DFT results

Formula  System  experimental value  Functional  Calculated smallest direct gap [eV]
hexagonal ZnS  (101̄0) biaxial strain, ε = -1%  unstrained ZnS (2H, P63mc): band gap 3.91 eV (2 K, gap at Gamma)  HSE06 hybrid DFT  3.496